HSE06-D3(BJ)//r2SCAN+rVV10 gives a full inhibitor layer of pinacolborane (bound by HBpin + H* → BC6H12O2* + H2) on a-Si3N4 with an areal density of 4.3 per nm² for NH2 and 4.3 per nm² for NH (1.16 nm² surface unit cell, packing density 1.7 molecules/nm²) (remark: r2SCAN+rVV10 missed its lab check on layers' densities and losses; one patch of a glass that a learned potential made; the slab has a lower form) a mean reaction energy per molecule of -1.25 eV and a reaction energy of putting back the most weakly held molecule of -1.27 eV.

r2SCAN+rVV10 gives a full inhibitor layer of (3-aminopropyl)triethoxysilane (bound by APTES + OH* → SiC9H22NO3* + H2O) on amorphous Al2O3 with 7.2 OH per nm² (1.11 nm² cell, 2.7 molecules per nm²) (remark: this method missed its lab check on layers' densities and losses; another form of the layer is likelier; one patch of a glass that a learned potential made; some protons have moved; the full layer is unfavourable at 200 °C and 100 Pa; the slab has a lower form) a mean reaction energy per molecule of -0.43 eV and a reaction energy of putting back the most weakly held molecule of -0.16 eV.

r2SCAN+rVV10 gives a full inhibitor layer of (diethylamino)trimethylsilane (bound by SiMe3(NEt2) → SiC7H18N* + ½ H2) on clean copper (111) surface (1.48 nm² surface unit cell, packing density 1.3 molecules/nm²) (remark: this method missed its lab check on layers' densities and losses; the full layer is unfavourable at 200 °C and 100 Pa; this layer may not form) a mean reaction energy per molecule of -0.05 eV and a reaction energy of putting back the most weakly held molecule of 0.03 eV.

optB88-vdW//r2SCAN+rVV10 gives a full inhibitor layer of methanesulfonic acid (bound by MeSO3H → CH3SO3* + ½ H2) on TiN(100) (clean surface) (1.78 nm² surface unit cell, packing density 5.6 molecules/nm²) (remark: r2SCAN+rVV10 missed its lab check on layers' densities and losses) a mean reaction energy per molecule of -2.83 eV and a reaction energy of putting back the most weakly held molecule of -2.75 eV.

HSE06-D3(BJ)//r2SCAN+rVV10 gives a full inhibitor layer of ethanol (bound by EtOH + OH* → C2H5O* + H2O) on hydroxylated m-ZrO2(-111) surface (4.5 bridging OH/nm²) (1.33 nm² surface unit cell, packing density 4.5 molecules/nm²) (remark: r2SCAN+rVV10 missed its lab check on layers' densities and losses) a mean reaction energy per molecule of -0.25 eV and a reaction energy of putting back the most weakly held molecule of -0.20 eV.

RPBE//r2SCAN+rVV10 predicts that a full inhibitor layer of diethyl disulfide (bound by Et2S2 → 2 C2H5S*) on clean ruthenium (0001) surface (1.57 nm² surface unit cell, packing density 2.5 molecules/nm²) (remark: r2SCAN+rVV10 missed its lab check on layers' densities and losses) has a mean reaction energy per molecule of -2.49 eV and a reaction energy of putting back the most weakly held molecule of -1.51 eV.

rev-vdW-DF2//r2SCAN+rVV10 gives a full inhibitor layer of aniline (bound by aniline → C6H6N* + H*, opening a bond of the surface) on methylated amorphous SiO2 with 2.8 Si-CH3/nm² and 1.4 OH/nm² (model of SiOCH) (1.45 nm² surface unit cell, packing density 4.1 molecules/nm²) (remark: r2SCAN+rVV10 missed its lab check on layers' densities and losses; one patch of a glass that a learned potential made; sensitive to the site; the slab may have a lower form; this layer may not form) a mean reaction energy per molecule of -0.41 eV.

rev-vdW-DF2//r2SCAN+rVV10 predicts that a full inhibitor layer of acetone (bound by acetone → C3H5O* + ½ H2) on bare W(110) (1.48 nm² cell, 4.7 molecules per nm²) (remark: r2SCAN+rVV10 missed its lab check on layers' densities and losses) has a mean reaction energy per molecule of -1.50 eV and a reaction energy of putting back the most weakly held molecule of -0.72 eV.

RPBE//r2SCAN+rVV10 gives a full inhibitor layer of aniline (bound by aniline + OH* → C6H6N* + H2O) on disordered RuO2 layer on Ru(0001), with 3.8 OH per nm² (a model of ruthenium's native oxide) (1.57 nm² cell, 3.8 molecules per nm²) (remark: r2SCAN+rVV10 missed its lab check on layers' densities and losses; its electronic state is in doubt; one patch of a glass that a learned potential made; sensitive to the site) a mean reaction energy per molecule of 0.27 eV.

HSE06-D3(BJ)//r2SCAN+rVV10 gives a full inhibitor layer of benzenethiol (bound by PhSH + OH* → C6H5S* + H2O) on non-crystalline HfO2 with 6.7 surface OH groups per square nanometer (1.19 nm² surface unit cell, packing density 4.2 molecules/nm²) (remark: r2SCAN+rVV10 missed its lab check on layers' densities and losses; one patch of a glass that a learned potential made; the full layer is unfavourable at 200 °C and 100 Pa) a mean reaction energy per molecule of -0.32 eV and a reaction energy of putting back the most weakly held molecule of 0.09 eV.

rev-vdW-DF2//r2SCAN+rVV10 gives a full inhibitor layer of (dimethylamino)trimethylsilane (bound by SiMe3(NMe2) + H* → SiC3H9* + C2H7N) on Si(100)-(2×1):OH,H (one pair per dimer, OH confined to one side of the dimer row) (1.18 nm² surface unit cell, packing density 3.4 molecules/nm²) (remark: r2SCAN+rVV10 missed its lab check on layers' densities and losses) a mean reaction energy per molecule of -0.81 eV and a reaction energy of putting back the most weakly held molecule of -0.87 eV.

rev-vdW-DF2//r2SCAN+rVV10 gives a full inhibitor layer of (dimethylamino)trimethylsilane (bound by SiMe3(NMe2) + H* → SiC3H9* + C2H7N) on amorphous Ta2O5 with 4.7 OH per nm² (1.27 nm² cell, 3.9 molecules per nm²) (remark: r2SCAN+rVV10 missed its lab check on layers' densities and losses; one patch of a glass that a learned potential made; the slab has a lower form) a mean reaction energy per molecule of -0.91 eV and a reaction energy of putting back the most weakly held molecule of -0.63 eV.